Calculated properties

Sr3CoN3 (P63/m) by r²SCAN → CBM effective mass 0.43 mₑ
BiNiRhO$_6$ (P4$_2$nm, #102) by r2SCAN+U → CBM effective mass 2.10 mₑ
Nb$_4$Ir$_5$Sb$_5$ (I$\bar{4}$, #82) by r²SCAN → CBM effective mass 0.61 mₑ
C6H13NO4 (P2/c) by r2SCAN+rVV10 → CBM effective mass 2.80 mₑ
C9H8O2S (P21) by r2SCAN+rVV10 → CBM effective mass 3.70 mₑ
Pb$_2$ZnO$_2$Cl$_2$ (C2/m, #12) by r2SCAN+rVV10 → CBM effective mass 0.48 mₑ
Na4MgNp3N8 (R-3m) by r²SCAN → CBM effective mass 3.80 mₑ
Sr5P8 (C2/m) by r2SCAN+rVV10 → CBM effective mass 0.63 mₑ
Cs$_3$KNp$_2$Te$_6$ (C2/m, #12) by r2SCAN+rVV10 → CBM effective mass 39.00 mₑ
BaHfV2O8 (P-3m1) by r²SCAN → CBM effective mass 1.50 mₑ
Al2BiAs (I-42d) by r2SCAN+rVV10 → CBM effective mass 0.23 mₑ
FrMoCl6 (C2/c) by r2SCAN+U+rVV10 → CBM effective mass 4.70 mₑ
Na8Ga2O7 (P21/c) by r²SCAN → CBM effective mass 0.39 mₑ
C$_6$H$_{18}$Cl$_4$P$_2$Re (P2$_1$/c, #14) by r2SCAN+rVV10 → CBM effective mass 28.00 mₑ
LiBaTmCl$_6$ (P$\bar{3}$1c, #163) by r2SCAN+rVV10 → CBM effective mass 2.80 mₑ
ZnIn3AsSe4 (P1) by r2SCAN+rVV10 → CBM effective mass 0.13 mₑ
LiY$_3$Si$_2$O$_8$F$_2$ (C2/c, #15) by r²SCAN → CBM effective mass 1.10 mₑ
CoAt2 (I-42d) by r2SCAN+rVV10 → CBM effective mass 4.90 mₑ
C (Fd-3m) by r²SCAN → CBM effective mass 0.39 mₑ [experimental value: electron mass = 0.386 m_e (diamond, single crystal, conductivity, time-resolved cyclotron resonance)]
Ba$_2$ZnSnSe$_5$ (Cmc2$_1$, #36) by r2SCAN+rVV10 → CBM effective mass 0.25 mₑ
RbPaVO$_4$ (Imma, #74) by r2SCAN+U → CBM effective mass 12.00 mₑ
CuTa$_2$O$_6$ (copper(II) tantalate) (Immm, #71) by r²SCAN → CBM effective mass 1.60 mₑ
CaCl2-type platinic oxide by r²SCAN → CBM effective mass 1.90 mₑ
triclinic Y6OsI10 (No. 2) by r2SCAN+rVV10 → CBM effective mass 8.10 mₑ